First-principles data

Calculations on the Cs2CaI4 (100) surface [I4/mmm, tetragonal] (15.1 Å thick layer) with optPBE-vdW yield an E_vac − E_CBM of 2.24 eV.

Calculations on the CsH2I (100) surface [Pmmn, orthorhombic] (10.8 Å thick layer) with DFT (LDA) yield an E_vac − E_CBM of 1.62 eV.

Calculations on the LiInSi2O6 clinopyroxene (001) surface (7.6 Å thick layer) with HSE12 yield an E_vac − E_CBM of 3.58 eV.

With HISS, we obtain for a freestanding sheet of WSTe [R3m, rhombohedral] (1-layer) (remark: doubtful) an E_vac − E_CBM of 4.41 eV.

Calculations on the SrMg2As2 (10-11) surface [P-3m1, trigonal] (16.9 Å thick layer) with DFT (PBEsol) yield an E_vac − E_CBM of 2.51 eV.

Calculations on the Ba2Zn2PAsO (010) surface [Cm, monoclinic] (8.1 Å thick layer) with hybrid DFT (HSE06) yield an E_vac − E_CBM of 2.40 eV.

Calculations on a sheet of Hf3PtS8 with vdW-DF2 yield an E_vac − E_CBM of 5.23 eV.

With hybrid DFT (HSE06), we obtain for the (001) surface of CaPbO3 [Pnma] (11.3 Å film) an E_vac − E_CBM of 5.14 eV.